- otherwise H-saturated Si(110) surface, band of the bend of GeH bonded to three Si (2 modes per cell) at the reacting site before the step Cl* + H* → HCl(g) (at two top atoms that face each other across a trough (Ge-Cl and Ge-H)), lateral cell size 1.3 nm²: r2SCAN+rVV10 harmonic vibrational frequency of the band's lowest mode 572 cm⁻¹, highest harmonic normal-mode frequency within the band 588 cm⁻¹
- 4H-SiC (P63mc) doped with titanium to 1.3×10²¹ cm⁻³ (2.78% of the carbon sites), charge-neutral periodic doping, quasicubic site bonded to 4 silicon atoms, cell fixed to the undoped r2SCAN lattice, dopant site symmetry m, no spin-orbit interaction: TASK on r2SCAN geometries (remark: not checked against measurements) computed average energy of the next-to-lowest dopant band within the band gap, referenced to the valence-band maximum 1.40 eV, computed lower edge of the second-lowest in-gap impurity band relative to the valence band maximum 1.28 eV, computed second-lowest in-gap impurity-band top, E − E_VBM 1.51 eV, fraction of states filled in the second-lowest impurity band in the band gap 100 %, fraction of the second-lowest impurity band in the gap localized on Ti 47 %, weight on atoms neighboring Ti of the second-lowest impurity band in the band gap 22 %
- amorphous In-Ga-Zn oxide (In:Ga:Zn = 3:2:1), Ga atom (bonded to 4 O; 3.26 Å from the defect) at an O vacancy holding one H (charge +1; as H on metal; the missing O was bonded to 2 In, 1 Ga and 1 Zn; nearest metals Ga at 1.8 Å, Zn at 2.1 Å, In at 2.2 Å, In at 2.5 Å and In at 3.4 Å): LAK on r2SCAN geometries (remark: such values missed their lab check; a learned potential made the glass) ⁷¹Ga quadrupolar coupling constant C_Q 8.9 MHz
- intermediate in the aqueous cleavage of the Si-O bond of SiH(GeH3)2-OH (a cluster model of SiGe) by OH⁻, 3 further explicit waters, etchant at 1 mol/L, associative path; at this point: adduct: ωB97M-V/SMD//B3LYP-D4 bond order (Wiberg) of the Si–O linkage to the departing fragment 0.58, IAO-derived charge of the silicon center 1.11 e, IAO charge on the leaving O -0.86 e
- monoclinic ZrO₂, substitutional N impurity at the O site next to a substitutional Nb impurity at the Zr site, charge +1, spin 1/2, on the O site with 3 Zr at a mean 2.09 Å, about C1 symmetry, nucleus: O with 1 Nb at 1.91 Å and 2 Zr at 2.18 to 2.26 Å, 2.66 Å from the atom with the most spin: DD-PBE0 on HSE06 geometries (remark: this charge is never the stable one; the sign means little, as η is near 1) ¹⁷O NQCC -1.44 MHz
- AlN(10-10) facet whose top Al atoms each carry one OH and whose top N atoms each carry one H, etch step *Al + *OH + HF(g) + H2O(g) → *Al-F + H2O(g) + H2O(g) (HF turning OH into H2O, with H2O as the proton's relay), periodic slab with a lateral area of 0.93 nm²: transition-state theory on RPBE//r2SCAN+rVV10 (remark: not checked against measurements; the surface is metastable, as it has a lower form) log₁₀ of the surface reaction rate constant k (s⁻¹) from the adsorbed state at 25 °C 4.4, log₁₀ of the surface reaction rate constant k (s⁻¹) from the adsorbed state at 250 °C 7.8, log₁₀ of the surface reaction rate constant k (s⁻¹) from the adsorbed state at 600 °C 9.6
- Si₃H₈* → SiH₃SiHSiH₃* + H* on Co/Si-terminated CoSi(100) with 1.9 (Cp) per nm² already adsorbed, simulation cell of 1.56 nm² in the surface plane: harmonic transition-state theory on optB88-vdW//rev-vdW-DF2 (remark: the same calculation in rev-vdW-DF2 missed its lab check on clean surfaces' barriers) log₁₀(k_−1/s⁻¹), reverse step, per site with θ = 1 for each reacting adsorbate, T = 300 °C 6.4, base-10 logarithm of the reaction probability per incident gas molecule at 300 °C, if not blocked by the layer 0.0
- adsorbate-free Ru (0001) facet, Hf atom (bonded to H, 6 C and 2 Cl, and to 3 Ru of the surface) of intact adsorbed HfCp2Cl2, at a coverage of 0.99/nm²: r2SCAN+rVV10 (remark: partly dissociated, with a bond stretched by over 18%) hafnium–hydrogen bond length 2.15 Å, distance from Hf to its nearest bonded C neighbour 2.51 Å, d_max(Hf–C) 2.66 Å, hafnium–chlorine bond length 2.56 Å, closest Hf–Ru contact distance to the surface 2.58 Å, d_max(Hf–Ru) to the surface 3.22 Å
- gaseous Hf(NEtMe), name: (ethylmethylamido)hafnium: binary-encounter-Bethe (BEB) theory on G0W0 levels//ωB97X-D3(BJ) (remark: not checked against measurements) total electron ionization (EI) cross-section maximum 18.8 Å², electron energy at which the ionization cross section peaks 62 eV
- a-SiO₂ (4.1 OH/nm²), etch step (*O)3SiF + HF(g) + MeOH(g) → (*O)2SiF2 + *OH + CH3OH(g) (HF breaking the Si-O back bond, with MeOH as the proton's relay), site: Si, initial bonds: F 1.58 Å, O 1.60 Å, O 1.61 Å, O 1.63 Å, bond broken: 1.63 Å, cell area: 1.45 nm²: transition-state theory on RPBE//r2SCAN+rVV10 (remark: r2SCAN+rVV10 missed its lab check on barriers; one patch of a glass that a learned potential made; one site of one small amorphous model; the reference surface relaxed to a lower form; the surface is metastable, as it has a lower form) log₁₀ of the surface reaction rate constant k (s⁻¹) from the adsorbed state at 25 °C -3.3, log₁₀ of the surface reaction rate constant k (s⁻¹) from the adsorbed state at 250 °C 3.2, log₁₀ of the surface reaction rate constant k (s⁻¹) from the adsorbed state at 600 °C 6.6
- hydroxylated m-HfO₂ (-111) bearing 2.3 on-top OH/nm² and 2.3 bridge-bonded OH/nm², one impact of a neutral 25 eV Ar atom, incident along the normal, aimed at a point 0.1 Å from the highest Hf atom, on a line that passes 1.78 Å from O 0.7 Å below the top and 0.10 Å from Hf 1.7 Å below the top, slab at 0 K: r2SCAN molecular dynamics (remark: the total energy wasn't well conserved; one trajectory, not a mean) max. recoil KE of any O slab atom 2.24 eV, max. recoil KE of any Hf slab atom 11.18 eV, max. recoil KE of any H slab atom 0.47 eV
- 2H-MoSe2 (P63/mmc) with I on 1% of the Se sites (3.2×10²⁰ cm⁻³), bulk layered crystal, periodic array of neutral dopants, at the undoped r2SCAN+rVV10 lattice, no spin-orbit coupling: LAK on r2SCAN+rVV10 geometries (remark: not checked against measurements; its carriers are neither clearly free nor bound; the conduction band edge is ill-defined) doping-induced shift of the lowest majority-spin CBM sublevel -0.122 eV, spectral weight of the lowest majority-spin level of the split conduction band minimum 43 %, shift ΔE of the second-lowest CBM-derived majority-spin level upon doping 0.013 eV, spectral weight of the second-lowest CBM-derived level (majority spin) 50 %
- a-Hf₂Si₂O₅N₂, reaction Hf-O + H2 → Hf-H + H-O of one molecule with one Hf-O bond, transition structure for attack on a 2.21 Å bond picked for a low-energy TS, target Hf 6-fold coordinated by O, leaving O 3-fold by Hf at 99° and 137° to the bond: r2SCAN+rVV10 (remark: a learned potential made the glass; other bonds change too; the attacked bond doesn't fully break; a higher saddle may lie on the way) magnitude of the imaginary frequency with all other glass atoms fixed 679 cm⁻¹, distance between the attacked Hf and the leaving O 2.76 Å, Hf–H distance (attacked atom to the molecule's attacking atom) 1.97 Å, distance between the attacking H of the molecule and the transferred H 1.01 Å, distance d(O–H) between the leaving and transferred atoms 1.24 Å
- sliding parallel MoGe₂N₄ bilayer, from AbBcBbA BcCaCcB to AbBcBbA CaAbAaC stacking, stacking listed bottom to top, anions in uppercase: optB86b-vdW (remark: not checked against measurements) a (constrained to the monolayer lattice constant aML) 3.007 Å, change in the electrostatic potential jump, upper minus lower vacuum -225.1 mV, switchable 2D sheet polarization (half the size of the change in dipole per area normal to the plane) 0.997 pC/m, interlayer shear strength 549 MPa, monolayer (1L) 2D stiffness C11 446.3 N/m, monolayer (1L) 2D stiffness C12 141.1 N/m
- corundum (Al₂O₃), Fe interstitial, defect charge +1, spin moment 3 μB, concentration 1·10²⁰ cm⁻³, neglecting scattering by free electrons and holes: r2SCAN + T-matrix and Boltzmann transport (remark: this method missed its lab check on dopants that give free carriers; the defect's scattering is probably a little low; leaves out scattering by the defect's spin or reorientation) average phonon-defect scattering rate at 2 THz due to force-constant changes only 2.2 ns⁻¹, average phonon-defect scattering rate at 3 THz due to force-constant changes only 14 ns⁻¹, average phonon-defect scattering rate at 4 THz due to force-constant changes only 54 ns⁻¹, average phonon-defect scattering rate at 6 THz due to force-constant changes only 170 ns⁻¹, average phonon-defect scattering rate at 8 THz due to force-constant changes only 170 ns⁻¹, average phonon-defect scattering rate at 12 THz due to force-constant changes only 160 ns⁻¹
- hexagonal GaN, substitutional O impurity at the N site next to the H interstitial, overall spin moment 1 μB when the defect charge is +1, 0 μB when it is 0, metastable arrangement when it is +1: HSE06 + one-dimensional multiphonon theory (remark: one charge is never the lowest (negative U); the pair isn't bound at some charges; other routes probably dominate; such values missed their lab check badly, and real capture can be far faster) direct nonradiative multiphonon electron capture cross section at room temperature, initial charge state +1 9.7e-15 cm², direct nonradiative multiphonon electron capture cross section at T = 150 K, initial charge state +1 7.3e-15 cm², direct nonradiative multiphonon electron capture cross section at T = 450 K, initial charge state +1 1.4e-14 cm², nonradiative electron capture coefficient at room temperature, direct multiphonon emission, for a center initially in charge state +1 2.5e-07 cm³/s, Ea of the electron capture cross section around 300 K, defect initially in charge state +1 0.02 eV
- c-BN, substitutional Be impurity at the B site next to a substitutional C impurity at the N site, charge -1, spin 1/2, about C3v symmetry, nucleus: B with 4 N at 1.53 to 1.58 Å, 4.08 Å from the atom with the most spin, mean of 3 alike: r2SCAN on HSE06 geometries ¹¹B quadrupolar coupling constant CQ -0.43 MHz, spin-up minus spin-down electron count in the atom's Voronoi cell 0.006 electrons
- beta-Si3N4 (P63/m), C on N's site next to Si on N's site, charge -1, spin 1/2, on the N site with 3 Si at a mean 1.73 Å and the N site with 3 Si at a mean 1.73 Å, about C1 symmetry, nucleus: Si with 3 N at 1.73 to 1.74 Å and 1 Si at 2.19 Å, 3.55 Å from the atom with the most spin: r2SCAN on HSE06 geometries (remark: this charge is never the stable one; the isotropic part lacks core polarization) isotropic hyperfine constant a(²⁹Si) -67.5 MHz, anisotropic ²⁹Si hyperfine constant b (A∥ = a + 2b) -3.13 MHz
- Ir diffusion along the coincidence interface of Rh(111) with Ti-terminated TiN(111), matched at 16:13 surface cells, rotated by 13.9°, TiN strained by -0.4% and -0.4%: RPBE (remark: the same calculation in r2SCAN missed its lab check; an idealized interface; metastable, as the host can rebuild around the defect) Ir_Rh–V_Rh pair migration barrier along [-101] 1.85 eV, Ir_Rh–V_Rh pair migration barrier along [1-21] 1.85 eV
- amorphous gallium zinc oxide with an atomic Ga:Zn ratio of 2:1, O atom (bonded to 3 Ga; 3.34 Å from the defect) at an O vacancy holding one H (charge -1; as H on metal; the missing O was bonded to 2 Ga and 2 Zn; nearest metals Ga at 1.6 Å, Ga at 2.1 Å, Zn at 2.4 Å, Zn at 3.3 Å and Zn at 3.4 Å): LAK on r2SCAN geometries (remark: such values missed their lab check; a learned potential made the glass; metals trap two of the electrons; includes a lasting rearrangement of the glass) ¹⁷O quadrupole coupling constant (C_Q) 4.38 MHz
- the aqueous cleavage of the Si-N bond of Si(NH2)2(OH)-NHSiH3 (a cluster model of silicon nitride) by HF2⁻, 4 further explicit waters, etchant at 1 mol/L, associative path: ωB97M-V/C-PCM//B3LYP-D4 (remark: this method missed its lab check) ΔG(separated reactants → reactant complex) at 25 °C 18.8 kJ/mol, free energy of the Si–F bond-forming transition state TS1 relative to the isolated reactants at 25 °C 43.6 kJ/mol, ΔG for forming the first intermediate, an adduct, from the separate reactants at 25 °C -22.8 kJ/mol, Gibbs free energy of the second transition state (H transfer) relative to the separated reactants at 25 °C 49.5 kJ/mol, relative Gibbs energy of the adduct INT2 (25 °C, separated reactants as zero) 43.8 kJ/mol, ΔG(INT3, adduct) vs. separated reactants at 25 °C 13.3 kJ/mol
- gas-phase ligand exchange Zr(N(CH3)2)4 + Zn(C2H5)2 → Zr(N(CH3)2)3(C2H5) + Zn(N(CH3)2)(C2H5): ωB97X-D3(BJ) change in entropy from reactants to products at 298 K and 1 bar 10.8 J/(mol K), ΣZPE(products) − ΣZPE(reactants) 0.8 kJ/mol
- cubic GaP, substitutional Ge impurity at the P site, M_tot = 1 μ_B at q = 0, M_tot = 0 μ_B at q = -1: HISS (remark: this method missed its lab check) transition level ε(0/−1) measured from the VBM 0.38 eV, transition level ε(0/−1) measured down from the CBM 2.16 eV [experimental value: GaP (F-43m): defect level above the valence band = 257 meV (for Ge, acceptor); GaP (zincblende, F-43m): defect level above the valence band = 0.265 eV (for Ge, shallow acceptor, P site)]
- amorphous Ga-Zn oxide (Ga:Zn = 5:1), O atom (bonded to 2 Ga and 1 Zn; 3.73 Å from the defect) at interstitial H (charge -1; as a hydroxyl; nearest metals Ga at 2.3 Å, Ga at 2.6 Å, Ga at 2.7 Å, Zn at 3.0 Å and Ga at 3.2 Å): LAK on r2SCAN geometries (remark: such values missed their lab check; a learned potential made the glass; metals trap two of the electrons; includes a lasting rearrangement of the glass) ¹⁷O quadrupole coupling constant (C_Q) 5.67 MHz
- CoAl (Pm-3m), in compression along [111], other stresses relaxed: r2SCAN (remark: past the first instability in r2SCAN) stiffness of the softest long-wavelength acoustic mode at 18% compressive strain -0.9 GPa, stiffness of the softest long-wavelength acoustic mode at 20% compressive strain -36.7 GPa, stiffness of the softest long-wavelength acoustic mode at 30% compressive strain -349.7 GPa
- amorphous mixed oxide of indium, gallium and zinc in the atomic proportions 1:3:2, O atom (bonded to 2 Ga and 1 Zn; 2.12 Å from the defect) at an O vacancy holding one H (charge +1; as H on metal; the missing O was bonded to 2 Ga and 1 Zn; nearest metals Ga at 1.8 Å, Zn at 2.0 Å, Ga at 2.8 Å, Zn at 3.3 Å and Ga at 3.5 Å): r2SCAN (remark: such values missed their lab check; a learned potential made the glass; includes a lasting rearrangement of the glass) ¹⁷O quadrupole coupling constant (C_Q) 5.15 MHz, quadrupolar asymmetry parameter ηQ 0.26
- the aqueous oxidation of the Si-Si bond of SiH(SiH3)2-SiH3 (a cluster model of silicon) by HO2⁻, no further explicit waters, etchant at 1 mol/L, multistep oxidation: ωB97M-V/SMD//B3LYP-D4 (remark: this method missed its lab check; with so few waters the separated reactants lie too high, so the etchant seems too reactive) electronic energy of the reactant complex relative to the isolated reactants -11.2 kJ/mol, Eel(adduct intermediate) − Eel(separated reactants) -49.5 kJ/mol, electronic energy of the second transition state relative to the separated reactants (Si-O forms, Si-Si breaks and O-O breaks) -19.0 kJ/mol, electronic energy of the product complex relative to the isolated reactants -543.0 kJ/mol
- interstitial O near the Al₂O₃/Al₀.₂₅Ga₀.₇₅N(0001) interface, 5.9 Å into the Al0.25Ga0.75N from interface 1, the Ga face, (0001), of Al0.25Ga0.75N against Al2O3, bonded to 1 Al + 3 Ga at charge +2, bonded to 1 Al + 2 Ga at charge -2: HISS (remark: one site in one model; shallow levels aren't counted; includes a wider rearrangement of the stack; the defect moves or rebonds away from this site; its depth differs with its charge) stable charge state q at EF = EV (Al₀.₂₅Ga₀.₇₅N) 2 e, stable charge q at the Al₀.₂₅Ga₀.₇₅N conduction-band edge Fermi level position -2 e
- layer of (100)-oriented o-Hf₀.₅Zr₀.₅O₂ with an amorphous SiO₂ underlayer, Si atom (bonded to 4 O at 1.59 to 1.80 Å; 2.7 Å from the defect's centre; 4.5 Å into the amorphous SiO2 from the interface) at an O vacancy (charge +2; 5.7 Å into the amorphous SiO2 from the interface) in a stack: HSE06 (remark: one small model of the interface; the alloy is an ordered stand-in; includes a wider rearrangement of the stack) silicon partial atomic charge (IAO scheme, ground state) 1.85 e
- Ni(cyclo[C(CHCH3)CHCHCHCH])(EtCp) adsorbed on Ni/Si-terminated NiSi(111) precovered with 1.3 (EtCp) per nm², 1.54 nm² cell: optB88-vdW//rev-vdW-DF2 (remark: the same calculation in rev-vdW-DF2 missed its lab check on clean surfaces) E_form (ref. Ni(s), CH₄(g), H₂(g)) 12.32 eV
- F_O in amorphous In-Ga-Zn-O (In:Ga:Zn = 2:2:1), site-averaged: HISS + transition-state theory with r2SCAN prefactors (remark: a learned potential made the glass; not checked against measurements; a lower hop is often missed; one hop doesn't show how mobile it is) log10 of the F hopping rate in s⁻¹ over the lowest barrier, charge state +1, at 100 °C -11.0, log10 of the F hopping rate in s⁻¹ over the lowest barrier, charge state +1, at 250 °C -4.1, log10 of the F hopping rate in s⁻¹ over the lowest barrier, charge state +1, at 400 °C -0.2
- AlH2(iPr-amd) adsorbed on Al/Cu-terminated η2-CuAl(001) (axes b < c < a), iPr-amd: N,N'-diisopropylacetamidinate: rev-vdW-DF2 vibrational zero-point energy change accompanying adsorption 0.05 eV, Bader charge on the adsorbate (net) -0.68 e, Δφ on adsorption at 1.48 nm² per adsorbate -1.10 eV, highest harmonic wavenumber of the adsorbate 3061 cm⁻¹